First-principles data

With DFT-r2SCAN, we obtain for rutile RuO2 a Ru-projected mean phonon frequency of 249 cm^-1 and an O-projected mean phonon frequency of 484 cm^-1.
With DFT-r2SCAN, we obtain for Ag6PtF12 (R-3, #148) a centroid of the phonon DOS of 197 cm^-1, an equivalent Debye temperature for the first phonon frequency moment of 378 K, a largest phonon band gap of 159 cm^-1, a phonon zero-point energy E_ZP of 36.6 meV per atom and a c_v at 298 K of 0.400 J g⁻¹ K⁻¹.
With DFT-r2SCAN, we obtain for schaurteite (Ca3Ge(SO4)2(OH)6·3H2O) a Ca-projected mean phonon frequency of 208 cm^-1, a Ge-projected mean phonon frequency of 278 cm^-1, a H-projected mean phonon frequency of 1694 cm^-1, a S-projected mean phonon frequency of 689 cm^-1 and an O-projected mean phonon frequency of 462 cm^-1.
Calculations on AgMg2InSe4 (Cm, #8) with r2SCAN+rVV10 yield an Ag-projected mean phonon frequency of 74 cm^-1, a Mg-projected mean phonon frequency of 246 cm^-1, an In-projected mean phonon frequency of 120 cm^-1 and a Se-projected mean phonon frequency of 140 cm^-1.
Calculations on SrMnTeO6 (P312, #149) with r2SCAN+U yield a Sr-projected mean phonon frequency of 129 cm^-1, a Mn-projected mean phonon frequency of 351 cm^-1, a Te-projected mean phonon frequency of 253 cm^-1 and an O-projected mean phonon frequency of 469 cm^-1.
With r2SCAN+U, we obtain for Zn2Mn3O8 (P63mc) a Zn-projected mean phonon frequency of 186 cm^-1, a Mn-projected mean phonon frequency of 343 cm^-1 and an O-projected mean phonon frequency of 484 cm^-1.
With r2SCAN+U, we obtain for Na2Li3FeO4 (Pnnm, #58) a Na-projected mean phonon frequency of 184 cm^-1, a Li-projected mean phonon frequency of 454 cm^-1, a Fe-projected mean phonon frequency of 282 cm^-1 and an O-projected mean phonon frequency of 382 cm^-1.
Calculations on CsTbSiS4 (P212121, #19) with r2SCAN+rVV10 yield a Cs-projected mean phonon frequency of 56 cm^-1, a Tb-projected mean phonon frequency of 102 cm^-1, a Si-projected mean phonon frequency of 403 cm^-1 and a S-projected mean phonon frequency of 245 cm^-1.
Calculations on CuMg2GaS4 (I-42m, #121) with DFT-r2SCAN yield a Cu-projected mean phonon frequency of 103 cm^-1, a Mg-projected mean phonon frequency of 267 cm^-1, a Ga-projected mean phonon frequency of 180 cm^-1 and a S-projected mean phonon frequency of 260 cm^-1.
Calculations on Tl3ThF7 (Cmcm, #63) with DFT-r2SCAN yield a Tl-projected mean phonon frequency of 51 cm^-1, a Th-projected mean phonon frequency of 127 cm^-1 and a F-projected mean phonon frequency of 220 cm^-1.
Calculations on Mn6Si2B (P-62m) with DFT-r2SCAN yield a Mn-projected mean phonon frequency of 224 cm^-1, a Si-projected mean phonon frequency of 308 cm^-1 and a B-projected mean phonon frequency of 449 cm^-1.
With DFT-r2SCAN, we obtain for ScNiGa2 (Cmcm, #63) a Sc-projected mean phonon frequency of 195 cm^-1, a Ni-projected mean phonon frequency of 188 cm^-1 and a Ga-projected mean phonon frequency of 165 cm^-1.
Calculations on Cu2HgGeTe3S (Cm) with r2SCAN+rVV10 yield a centroid of the phonon DOS of 135 cm^-1, an equivalent Debye temperature for the first phonon frequency moment of 260 K, a largest phonon band gap of 33 cm^-1, a phonon zero-point energy E_ZP of 25.2 meV per atom and a c_v at 298 K of 0.234 J g⁻¹ K⁻¹.
With r2SCAN+rVV10, we obtain for RbTmS2 (R-3m, #166) a Rb-projected mean phonon frequency of 87 cm^-1, a Tm-projected mean phonon frequency of 107 cm^-1 and a S-projected mean phonon frequency of 229 cm^-1.
Calculations on Ni(O2)2F2 (Pca21) with r2SCAN+rVV10 yield a Ni-projected mean phonon frequency of 243 cm^-1, an O-projected mean phonon frequency of 387 cm^-1 and a F-projected mean phonon frequency of 309 cm^-1.
With DFT-r2SCAN, we obtain for La2O2(SO4) (C2/c) a La-projected mean phonon frequency of 138 cm^-1, a S-projected mean phonon frequency of 682 cm^-1 and an O-projected mean phonon frequency of 454 cm^-1.